DFT results

Formula  Space group  Method  Result
La2NiPt4Sn3  P-4m2  r2SCAN meta-GGA  plasma energy 3.76 eV; Fermi velocity vF (rms) 4.06 ×10⁵ m/s; ρ·λ 15.3 ×10⁻¹⁶ Ω m²; minimum plasma frequency 2.11 eV; plasma frequency along the direction where it is highest 4.35 eV; ρ × λ (best axis) 11.6 ×10⁻¹⁶ Ω m²
Ni2CuAl3  P4/mmm  r2SCAN meta-GGA  avg. Bader charge (Ni) -1.96 e; avg. Bader charge (Cu) -1.41 e; avg. Bader charge (Al) 1.77 e
Mg2InN  P63/mmc  r2SCAN meta-GGA  ε2 at 3 eV excluding the intraband (Drude) term 10; ε2 at 5 eV excluding the intraband (Drude) term 4.3
Mn5SiB2  I4/mcm  r2SCAN meta-GGA  Vzz(Si) 1.85 ×10²¹ V/m²; electric field gradient asymmetry η at the silicon nucleus 0.00; Vzz(B) 0.32 ×10²¹ V/m²; electric field gradient asymmetry η at the boron nucleus 0.11; abs(CQ) for B 0.314 MHz; highest NQR transition frequency for B 0.157 MHz